Calculated properties

MgGeF4 in Amm2
functional: LDA+SOC
calculated minimum direct band gap: 4.242 eV

In3Ga4P7 in R3m, on the lattice of In3Ga4As7
functional: hybrid DFT (HSE06)
calculated minimum direct band gap: 0.978 eV